Compound	Space group	System	Functional	Remark	Interaction energy of the pair (negative for attraction) [eV]
Sb12Se2Te21	P1	far pair	LDA	doubtful: it includes the strain energy of another functional's geometry	-0.695
Mg25Sn2Te27	Cm	close pair	PBEsol	-	-0.028
Ti8FeCo7	Cmmm	middle pair	EAM (force field)	-	0.003
Hf₂Sn₂Ge₄SO₁₅	Cm	far pair	HSE12+SOC	doubtful: it includes the strain energy of another functional's geometry	-0.631
Cu₂As₂ClF₉	P1	middle pair	r²SCAN+rVV10	not the ground state; doubtful: the reference from which the result counts may be unsound	-0.282
CoPt₃Ni₂Al₅Cd	C2/m	close pair	HSE06	not the ground state; doubtful: it includes the strain energy of another functional's geometry	-0.183
BaNb₆ZnO₉	Cm	close pair	PET-OMAD-S (machine-learned potential)	-	-0.004
LaY₅Ta₂O₁₄	C2/m	far pair	PET-OMAD-S (machine-learned potential)	-	-0.062
ZnTa₂SO₅	P1	middle pair	SCAN+rVV10	doubtful: it includes the strain energy of another functional's geometry	0.218
Hf₉Zr₃N₅F	P1̄	close pair	PET-OMat-S (machine-learned potential)	-	-0.123
Na₈SbSe₇	Cm	far pair	HISS	doubtful: it includes the strain energy of another functional's geometry	-0.405
Zr₆Ni₂Si₅Ge	P1	far pair	HSE12s	doubtful: it includes the strain energy of another functional's geometry	0.015
BaNb6AgO9	I212121	far pair	optPBE-vdW	doubtful: it includes the strain energy of another functional's geometry	0.092
Ta₃Co₆AsP₅	P31m	middle pair	HSE06	doubtful: it includes the strain energy of another functional's geometry	-0.031
Mg₁₁ScB₄N₁₂	Cmmm	middle pair	r2SCAN	doubtful	0.332
Rb3K3Pd3SiC5	P31m	middle pair	mBEEF	doubtful: it includes the strain energy of another functional's geometry	0.941